First-principles data

Crystal & Symmetry & Case & Theory & Remark & Result \\
\hline
tetragonal CaMnBi$_2$ & P4/nmm & applied [110]–[001] shear of +4.5% & GGA-PBE & not the ground state & mean distance to the nearest neighbour 3.046 Å; shortest distance from Mn to its first shell of neighbours 2.812 Å; longest distance from Mn to its first shell of neighbours 2.813 Å \\
cubic MnRhNiSn & F$\bar{4}$3m & - & SevenNet-0 (machine-learned potential) & - & volume 14.8 Å³/atom \\
tetragonal Li$_2$HgI$_4$ & P$\bar{4}$2m & - & GGA-PBEsol & - & formation energy -1.03 eV/atom \\
cubic Ag$_3$CuI$_4$ & P$\bar{4}$3m & (110) plane strained biaxially by +2.4% & PBE+D3(BJ) & doubtful: it includes the strain energy of another functional's geometry & energy relative to the unstrained cell 12.53 meV/atom \\
triclinic GeSiS$_2$Se$_2$ & P1 & P1-ordered, unlike-pair fraction 58% & optB88-vdW & - & electron effective mass 0.50 m_e \\
hexagonal TiZr$_2$ & P6$_3$/mmc & - & DFT-LDA & - & density of states within about 0.4 eV of the Fermi level 2.074 states/eV per atom; spin polarisation near the Fermi level -1.10 %; largest spin moment on one atom 0.257 μB \\
monoclinic SnPtTe$_4$ & P2/m & (010) plane strained biaxially by -1% & rev-vdW-DF2 & - & lattice constant a 5.459 Å; lattice constant b 4.191 Å; lattice constant c 7.224 Å; density 8.280 g/cm³; mean distance to the nearest neighbour 2.783 Å; shortest distance from Sn to its first shell of neighbours 2.960 Å \\
Li2Sr2CTe & Pmn21 & -1.6% uniaxial strain along [100] & PET-OMat-S (machine-learned potential) & - & volume 22.9 Å³/atom \\
tetragonal Sr$_2$NbSnO$_6$ & I4/m & - & r²SCAN+rVV10 & - & density of states within about 0.2 eV of the Fermi level 0.211 states/eV per atom \\
Co3PtSi4 & R3 & - & GFN1-xTB (tight binding) & - & shear modulus (Hill average) 49.86 GPa; Young's modulus (Hill average) 134.3 GPa; elastic constant C11 221.8 GPa; elastic constant C12 124.0 GPa; elastic constant C13 110.4 GPa; elastic constant C33 186.5 GPa \\
TiVO4 & Pmn21 & +2.25% shear strain between [001] and [100] & GGA-PBEsol & - & magnetic moment 0.17 μB/atom \\
orthorhombic CoNi$_3$Si$_8$ & Pmmm & at 5 gigapascals & DFT-LDA & - & volume 12.1 Å³/atom \\